DFT results

Task: estimate the PBE result for Ni1 Si4 Ti1 (11-20) in No. 166 (5.5 Å slab) (remark: doubtful: it includes the strain energy of another functional's geometry).
Answer: specific surface energy 1.6 J/m^2

Q: What does LDA give for In2 O8 P1 V1 in No. 38?
A: The direction-averaged hole mass m$_{h}$ (harmonic mean) is 1.645 m_0.

Task: estimate the PBE result for HfWO4 in I-4m2.
Answer: a-axis length 4.037 Å, lattice constant c 9.484 Å, volumetric mass density 9.159 g/cm3, mean distance to the closest neighbouring atom 2.031 Å and smallest interatomic separation 2.023 Å

Task: estimate the PW91 result for As4 Na4 Pd1 Pt1 (100) in No. 12 (6.8 Å slab) (remark: doubtful: it includes the strain energy of another functional's geometry).
Answer: specific surface energy 0.3 J/m^2

As measured, bulk LiTaO3 (R3c) has a band gap of 4.7 eV.
Task: estimate the HSE06@PBE result for ferroelectric lithium tantalate (11-20) (10.3 Å slab).
Answer: calculated bandgap energy 5.3 eV

Task: estimate the optB88-vdW result for a sheet of Zr3TaSe8 in P2/m (2 layers).
Answer: electron work function 5.3 eV

Task: estimate the r²SCAN result for F2 I2 K1 Y1 in No. 160 (remark: doubtful: it includes the strain energy of another functional's geometry).
Answer: formation enthalpy -2.7 eV atom⁻¹

Q: What does PBEsol give for the (010) surface of ZrTaN2 in C2/m (7.6 Å film)?
A: The specific surface energy is 2.7 J/m^2.

Task: estimate the r²SCAN result for a free-standing 2D crystal of Sb3 Sc1 Se1 Te5 (remark: doubtful).
Answer: ionisation energy 4.9 eV

Q: What does PBEsol give for a neutral O vacancy (3-fold site) in KLiTa2O6 in R3 (30-atom cell)?
A: The mean outward relaxation of the nearest neighbours around the defect is 0.069 Å and the displacement d$_{max}$ of the most displaced host atom is 0.846 Å.

Q: What does HSE06@PBE give for a free-standing 2D crystal of ordered SnS$_{1.25}$Se$_{0.75}$ in No. 156 (2 ML) (remark: doubtful)?
A: The electron affinity (EA) is 4.9 eV.

Q: What does PET-OMAD-S (machine-learned potential) give for a (11-20) slab of zinc tin nitride (ZnSnN$_{2}$) in No. 187 (5.5 Å slab)?
A: The specific surface energy is 1.1 J/m^2.